First-principles data

r2SCAN+U+rVV10 run on titanium sesquioxide (space group C2/c, no. 15) finished: E_form = -3.15 eV per atom; vs observed: Ti2O3 (R-3c): formation enthalpy -1570 kJ/mol, or -3.25 eV/atom (298 K)
r2SCAN run on Ag₂AlBO₄ (space group P4̄2m, no. 111) finished: net magnetization = 0.00 Bohr magnetons per atom
r2SCAN+rVV10 run on Sc2CF2 (space group P-3m1) finished: V/N = 12.1 Å³/atom
r2SCAN+U run on Ni₂ZrO₄ (space group P4/mmm, no. 123) finished: largest local moment = 1.64 Bohr magnetons, magnetization = 0.00 T, energy advantage of parallel spin alignment over the best alternative arrangement = -129 meV per magnetic atom
r2SCAN run on BaNiTe3 (space group P21/m) finished: E_form = -0.95 eV per atom
r2SCAN+rVV10 run on FeIn₂Se₃S (space group R3m, no. 160) finished: E_form = -0.57 eV per atom
r2SCAN run on TaWRe (space group I4mm, no. 107) finished: E_form = -0.22 eV per atom
r2SCAN+rVV10 run on NiPtS₂ (space group P4₂/m, no. 84) finished: theoretical density = 8.41 g/cm³, E_compound − E_competing phases = 35 meV per atom, atomisation energy per atom = 4.77 eV per atom
r2SCAN run on NaSiBO₄ (space group P6₃, no. 173) finished: bulk modulus B0 = 93 GPa
r2SCAN+rVV10 run on Cu₂CoSe₃ (space group P3̄, no. 147) finished: net magnetization = 0.00 Bohr magnetons per atom
r2SCAN run on Mn2Ir (space group I41/amd), (116) surface finished: specific surface energy = 2.03 J m⁻²
r2SCAN run on TaMo₂C₂ (space group R3̄m, no. 166) finished: bulk modulus B0 = 300 GPa
r2SCAN run on MgZnHfGeO6 (space group P21/c), no spin finished: computed minimum vertical gap between the valence and conduction bands = 3.92 eV
r2SCAN run on ScV₂Ge (space group Pmmm, no. 47) finished: largest local moment = 1.58 Bohr magnetons, magnetization = 0.02 T, modulus of the electron spin polarization P(EF) = 2 %
r2SCAN run on V₃W₂B₄C₃ (space group P6̄m2, no. 187) finished: V/N = 8.8 Å³/atom
r2SCAN run on Mo₂CrB₆ (space group R3̄m, no. 166) finished: E_form = -0.42 eV per atom
r2SCAN run on HfTaBC (space group Cmcm, no. 63) finished: bulk modulus B0 = 267 GPa
r2SCAN run on TiGe₂N₄ (space group P4₁22, no. 91) finished: V/N = 10.2 Å³/atom
r2SCAN+rVV10 run on BiMnRhSe₄ (space group Pnma, no. 62) finished: theoretical density = 7.37 g/cm³, E_compound − E_competing phases = 95 meV per atom, atomisation energy per atom = 3.75 eV per atom
r2SCAN run on TbTiTaN₄ (space group Pnma, no. 62) (remark: 4f moments left out) finished: net magnetization = 0.00 Bohr magnetons per atom
r2SCAN run on MnGa₂Al (space group C2/m, no. 12), non-spin-polarized finished: theoretical density = 6.77 g/cm³, atomisation energy per atom = 3.09 eV per atom
r2SCAN+rVV10 run on Ga₄Bi₃As (space group P4̄3m, no. 215) finished: elastic shear modulus = 27 GPa, modulus of elasticity = 69 GPa
r2SCAN run on V₂Pd₂N (space group R3̄m, no. 166) (remark: the magnetic order is undecided) finished: largest local moment = 0.32 Bohr magnetons, magnetization = 0.00 T, modulus of the electron spin polarization P(EF) = 0.00 %, energy advantage of parallel spin alignment over the best alternative arrangement = -1 meV per magnetic atom
r2SCAN run on MgCu₂Ag (space group P3m1, no. 156) finished: E_form = -0.04 eV per atom
r2SCAN+rVV10 run on FeTa₂Te₆ (space group P1̄, no. 2) finished: largest local moment = 2.74 Bohr magnetons, magnetization = 0.00 T, modulus of the electron spin polarization P(EF) = 0.00 %, energy advantage of parallel spin alignment over the best alternative arrangement = -58 meV per magnetic atom
r2SCAN run on Cs₂Au₂Hg (space group I4/mmm, no. 139) finished: E_form = -0.21 eV per atom
HSEsol run on Li₁₀Hg₂S₇ (space group Fmm2, no. 42) finished: V/N = 17.6 Å³/atom
r2SCAN run on zirconium oxide (space group P6₃/mmc, no. 194), (202̄1) facet finished: specific surface energy = 0.43 J m⁻²; vs observed: ZrO2 (monoclinic, P21/c): mean surface energy 2.9 J/m² (surface enthalpy, hydrated surface, averaged over facets, calorimetry on nanoparticles)
r2SCAN run on MgRu (space group P4₁, no. 76) finished: theoretical density = 6.55 g/cm³, E_compound − E_competing phases = 41 meV per atom, atomisation energy per atom = 4.08 eV per atom, electronic DOS g(EF) = 0.53 per eV per atom
r2SCAN+U run on Sr₂YMnO₅ (space group P4/nmm, no. 129) finished: theoretical density = 5.24 g/cm³, E_compound − E_competing phases = 56 meV per atom
PET-MAD, harmonic, on a structure that the potential relaxed and DFT didn't run on Sr2Mo2O5 (space group Cmcm) finished: MLIP-predicted lowest ω_opt(Γ) (< 0 if imaginary) = 17 cm-1, MLIP highest zone-center phonon frequency without the non-analytical correction = 631 cm-1, phonon ω_min over cell-doubling q (ML potential, < 0 if imaginary) = -67 cm-1, most negative phonon frequency (MLIP, 0 if no imaginary modes) = -67 cm-1, phonon ω_max (MLIP) = 664 cm-1
r2SCAN run on TiVN₂ (space group P2/c, no. 13) finished: largest local moment = 1.40 Bohr magnetons, magnetization = 0.00 T, modulus of the electron spin polarization P(EF) = 0.00 %, energy advantage of parallel spin alignment over the best alternative arrangement = -180 meV per magnetic atom